Simulation summary

Formula & Symmetry & Case & Method & Density of broken bonds [per nm²] & Longitudinal elastic stiffness along the plane's normal [GPa] \\
\hline
Zn & #194 & cleavage along the (0001) plane, cut between atomic planes 2.46 Å apart & r²SCAN & 50.9 & 60 \\